At the HSE06 level, the GaPd$_2$Ba(10-10) surface in P6$_3$/mmc, hexagonal (3.8 Å film) (remark: doubtful: it includes the strain energy of another functional's geometry) shows a surface energy of 1.04 J/m2. According to HSE12, the AuRu$_4$Sc$_5$(101) surface in P4/mmm, tetragonal (9.4 Å film) (remark: doubtful: it includes the strain energy of another functional's geometry) has a surface energy of 2.22 J/m2. At the HSE06 level, the ScGdGe(001) surface in I4/mmm, tetragonal (15.5 Å film) (remark: doubtful: it includes the strain energy of another functional's geometry) shows a surface energy of 0.91 J/m2. According to HSE12s, the (311) surface of Y3Al in Pm-3m (8.5 Å film) (remark: doubtful: it includes the strain energy of another functional's geometry) has a surface energy of 1.12 J/m2. According to r2SCAN+SOC, the (11-20) surface of BaSrIrGa in R3m (8.7 Å film) (remark: doubtful: it includes the strain energy of another functional's geometry) has a surface energy of 0.61 J/m2. At the r2SCAN+D3(BJ)-ATM level, the (001) surface of Mg2PdSn2 in I41/amd (19.6 Å film) shows a surface energy of 0.90 J/m2. At the r²SCAN level, the Fe$_6$MgGe$_6$(10-11) surface in P6/mmm, hexagonal (11.3 Å film) (remark: doubtful) shows a surface energy of 1.32 J/m2. According to PET-MAD-S 1.6 (machine-learned potential), the ZrCu$_2$S$_3$(001) surface in C2/m, monoclinic (6.4 Å film) has a surface energy of 0.43 J/m2.